Al3GaN2P2 (space group Pm), Ge-on-P substitution (Ge_P) (next to 2 Al and 2 Ga), on 1 of 8 sublattice sites / LDA / calculated gap between the highest occupied and lowest unoccupied levels: 0.000 eV